Computed values

At the DD-PBE0 on HSE06 geometries level, a Zr dopant on a Hf site next to a N dopant on an O site in o-HfO2 (Pca21) (charge 0, spin 1/2, on the O site with 3 Hf at a mean 2.10 Å, about C1 symmetry, nucleus: O with 4 Hf at 2.13 to 2.24 Å, 2.78 Å from the atom with the most spin) (remark: the electron may be partly the host's own) shows a Fermi contact hyperfine coupling a_iso of ¹⁷O of -10.3 MHz, an anisotropic part b of the ¹⁷O hyperfine interaction (A∥ = a_iso + 2b) of -4.23 MHz, a CQ(¹⁷O) of -1.54 MHz and a net spin within the atom's Voronoi cell of 0.025 electrons.
At the r2SCAN on HSE06 geometries level, a vanadium dopant on a Zr site in monoclinic ZrO2 (P21/c) (charge -2, spin 3/2, about C1 symmetry, nucleus: O with 2 Zr at 2.00 to 2.03 Å and 1 V at 2.09 Å, 2.09 Å from the atom with the most spin) (remark: in a test radical the isotropic part was over 25% off the all-electron value) shows a Fermi contact hyperfine coupling a_iso of ¹⁷O of 0.17 MHz and an anisotropic part b of the ¹⁷O hyperfine interaction (A∥ = a_iso + 2b) of 0.45 MHz.
At the PBEsol on HSE06 geometries level, a Ta dopant on a Hf site next to a La dopant on a Zr site in ordered Hf0.5Zr0.5O2 (Pc) (polar orthorhombic phase, Hf and Zr in alternate (001) planes, charge -1, spin 1/2, about C1 symmetry, nucleus: O with 1 Ta at 2.05 Å, 1 Zr at 2.15 Å and 1 Hf at 2.17 Å, 2.05 Å from the atom with the most spin) shows a Fermi contact hyperfine coupling a_iso of ¹⁷O of 3.86 MHz, an anisotropic part b of the ¹⁷O hyperfine interaction (A∥ = a_iso + 2b) of -2.86 MHz, a CQ(¹⁷O) of 2.25 MHz and a net spin within the atom's Voronoi cell of 0.036 electrons.
At the PBEsol on HSE06 geometries level, a Zn dopant on a Ti site in tetragonal TiSrO3 (I4/mcm) (charge -1, spin 1/2, about C1 symmetry, nucleus: O with 2 Ti at 1.89 to 2.08 Å and 3 Sr at 2.70 to 2.79 Å, 5.1 Å from the atom with the most spin) (remark: this charge is never the stable one; some of the distortion may be the host's own) shows a Fermi contact hyperfine coupling a_iso of ¹⁷O of -4.48 MHz, an anisotropic part b of the ¹⁷O hyperfine interaction (A∥ = a_iso + 2b) of -9.33 MHz and a net spin within the atom's Voronoi cell of 0.060 electrons.
According to DD-PBE0 on HSE06 geometries, an Al dopant on an Y site in cubic Y2O3 (charge +2, spin 1, on the Y site with 6 O at a mean 2.28 Å, about C2 symmetry, nucleus: O with 1 Al at 1.85 Å and 3 Y at 2.43 to 2.66 Å, 2.81 Å from the atom with the most spin, mean of 2 alike) has a Fermi contact hyperfine coupling a_iso of ¹⁷O of -5.65 MHz, an anisotropic part b of the ¹⁷O hyperfine interaction (A∥ = a_iso + 2b) of -4.37 MHz, a CQ(¹⁷O) of -2.13 MHz and a net spin within the atom's Voronoi cell of 0.090 electrons.
According to r2SCAN on HSE06 geometries, a vacancy of Al next to interstitial H in θ-Al2O3 (C2/m) (charge 0, spin 1, on the Al site with 4 O at a mean 1.77 Å, about C1 symmetry, nucleus: O with 4 Al at 1.80 to 2.03 Å, 2.64 Å from the atom with the most spin) (remark: in a test radical the isotropic part was over 25% off the all-electron value) has a Fermi contact hyperfine coupling a_iso of ¹⁷O of -4.13 MHz and an anisotropic part b of the ¹⁷O hyperfine interaction (A∥ = a_iso + 2b) of -3.30 MHz.
At the HSE06 level, F on O's site next to Li on Ga's site in β-Ga2O3 (C2/m) (charge +1, spin 1, on the Ga site with 4 O at a mean 1.84 Å and the O site with 3 Ga at a mean 1.91 Å, about Cs symmetry, nucleus: O with 3 Ga at 1.85 to 2.00 Å, 2.48 Å from the atom with the most spin, mean of 2 alike) shows a Fermi contact hyperfine coupling a_iso of ¹⁷O of -18.3 MHz, an anisotropic part b of the ¹⁷O hyperfine interaction (A∥ = a_iso + 2b) of -12.4 MHz, a CQ(¹⁷O) of 3.18 MHz, a η of 0.11, a net spin within the atom's Voronoi cell of 0.140 electrons and a s-orbital spin population in the atom's PAW sphere of 0.005 electrons.
According to DD-PBE0 on HSE06 geometries, an O monovacancy next to an Ag dopant on a Zn site in wurtzite ZnO (P63mc) (charge +2, spin 1/2, about Cs symmetry, nucleus: O with 4 Zn at 1.90 to 2.08 Å, 3.02 Å from the atom with the most spin) has a Fermi contact hyperfine coupling a_iso of ¹⁷O of -10.4 MHz, an anisotropic part b of the ¹⁷O hyperfine interaction (A∥ = a_iso + 2b) of -2.42 MHz, a CQ(¹⁷O) of -0.82 MHz and a net spin within the atom's Voronoi cell of 0.015 electrons.
According to HSE06, Ga on Mg's site next to a vacancy of Mg in MgO (Fm-3m) (charge 0, spin 1/2, about Cs symmetry, nucleus: O with 6 Mg at 2.08 to 2.15 Å, 2.95 Å from the atom with the most spin) (remark: HSE06, which gave the structure, may spread the hole too far) has a Fermi contact hyperfine coupling a_iso of ¹⁷O of -1.59 MHz, an anisotropic part b of the ¹⁷O hyperfine interaction (A∥ = a_iso + 2b) of -4.14 MHz, a CQ(¹⁷O) of -0.62 MHz, a η of 0.66, a net spin within the atom's Voronoi cell of 0.022 electrons and a p contribution to the site's PAW-sphere spin magnetisation of 0.020 electrons.